Calculations on the reaction Hf-O + H2 → Hf-H + H-O of one molecule with one Hf-O bond in Hf2Si2O5N2 (amorphous) (at one 2.11 Å bond picked as typical, with the attacked Hf bonded to 4 O and 2 N, and the leaving O to 1 Si and 2 Hf at angles of 97° and 100° to the bond) with PBE0-D3(BJ) on r2SCAN+rVV10 geometries (remark: a learned potential made the glass) yield a theoretical gap of the cell at Γ (before the molecule comes) of 4.96 eV, a theoretical gap of the cell at Γ (with the molecule beside it, before it reacts) of 5.17 eV and a theoretical gap of the cell at Γ (at the transition state) of 5.06 eV.